DFT results

At the r2SCAN level, Zr₆RuSb₂ [I4/mmm] shows a heat of formation of -0.47 eV/atom. According to r2SCAN, PtSn₄ [Ccce] has a D_calc of 9.29 g cm⁻³, an energy relative to competing phases of 43 meV/atom, a cohesion energy of 3.96 eV/atom and a density of states at the Fermi energy of 0.29 per eV per atom. At the r2SCAN level, the (1 1 0) facet of pyrochlore Mn₂In₂O₇ (remark: may be polar) shows a specific surface energy of 1.63 J/m^2. At the r2SCAN+rVV10 level, SiC [P3̄m1] shows a net magnetization of 0.00 μ_B/atom. At the r2SCAN level, Mn₃NiGe₃ [Pnma] shows an atomic volume of 15.2 Å³/atom. At the r2SCAN level, the (213̄7) facet of Ti₃Mo₂Tc₂ [R3̄m] shows a workfunction of 3.87 eV. According to r2SCAN+rVV10, CuF2 [Pnnm] has a heat of formation of -1.83 eV/atom. Experimentally, CuF2 (P21/c) has a formation enthalpy of -542.7 kJ/mol (298 K). According to HSE06, Y₁₃HfGe₇Se₇ [R3] has a computed energy gap of 0.00 eV.